| compound | symmetry | system | method | result |
|---|---|---|---|---|
| Zn2TiSnO6 | R3 | - | GW (G0W0 from PBEsol) | computed E$_{gap}$ 4.30 eV |
| tetragonal Cu$_{2}$Sc$_{2}$Ba$_{3}$O$_{5}$S$_{2}$ | I4/mmm | - | PBEsol+U | hole effective mass m$_{h}$* harmonically averaged over directions 1.041 m₀ |
| GeTiO4 | Cmmm | - | AK13 | computed E$_{gap}$ 1.83 eV |
| orthorhombic PdV | Pmma | +0.75% uniaxial strain along [100] | HSE12 | min. optical phonon freq. at Γ (imag. as negative) -347.2 cm⁻¹ |